Computed values

With DFT (PBEsol), we obtain for LiHf₂N₃ in P3̄m1 a formation energy of -1.61 eV/atom.

With r2SCAN+U, we obtain for Li3FeAl2O6 in I-42d a formation energy of -2.63 eV/atom.

Calculations on Ti6Hg7N3 in R-3m with r2SCAN meta-GGA yield a formation energy of -0.83 eV/atom.

With r2SCAN meta-GGA, we obtain for InAl₁₁O₁₇ in P6₃/mmc a formation energy of -3.15 eV/atom.

Calculations on CsBa₆HfRu₄O₁₈ in P3̄m1 with r2SCAN+rVV10 yield a formation energy of -2.38 eV/atom.

With r2SCAN meta-GGA, we obtain for orthorhombic dicalcium stannide a formation energy of -0.77 eV/atom.

With HSE06 hybrid DFT, we obtain for Sr₂ZrSnSi₂O₁₀ in P2₁/c a formation energy of -2.93 eV/atom.

With r2SCAN meta-GGA, we obtain for Zr₈Pd₉Sn₇ in F4̄3m a formation energy of -0.76 eV/atom.

Calculations on KTi₉SnSb₁₀ in P6/mmm with r2SCAN+rVV10 yield a formation energy of -0.48 eV/atom.

Calculations on SrBiO₂I in Cmcm with r2SCAN meta-GGA yield a formation energy of -2.02 eV/atom.

Calculations on Zr₂GaN in P6₃/mmc with r2SCAN meta-GGA yield a formation energy of -1.27 eV/atom.

With r2SCAN meta-GGA, we obtain for beta-mercuric chromate a formation energy of -1.32 eV/atom.

Calculations on BaY3Si4 in Pmmn with r2SCAN meta-GGA yield a formation energy of -0.78 eV/atom.

With r2SCAN meta-GGA, we obtain for Mg₄ZrN₄ in P2/c a formation energy of -0.95 eV/atom.

Calculations on Y₇AlGeSi₇O₂₈ in P1 with PBE0 yield a formation energy of -3.22 eV/atom.

With vdW-DF3-opt2, we obtain for AsP₆ in P2 a formation energy of 0.04 eV/atom.

With r2SCAN+rVV10, we obtain for sodium thiocarbonate (Na₂CS₃) in C2/c a formation energy of -0.59 eV/atom.

With r2SCAN+U+rVV10, we obtain for ilmenite-type zinc metatitanate in R3̄ a formation energy of -2.67 eV/atom. Experimentally, it has a formation enthalpy of -309.1 kcal/mol (298 K).

With r2SCAN-L, we obtain for MnP-type nickel germanide a formation energy of -0.24 eV/atom.

With r2SCAN+rVV10, we obtain for Tl5Cu4Sc10S20 in P2/m a formation energy of -1.57 eV/atom.

With HSEsol, we obtain for Ba₄SnO₆ in R3̄c a formation energy of -2.53 eV/atom.

Calculations on Mo₈B₁₆H in R3m (no spin) with r2SCAN meta-GGA yield a formation energy of -0.39 eV/atom.

Calculations on Os3Ga2As5 in I-43m with r2SCAN meta-GGA yield a formation energy of -0.16 eV/atom.

With r2SCAN meta-GGA, we obtain for Cs₂Sn(IO₃)₆ in R3̄ a formation energy of -0.73 eV/atom.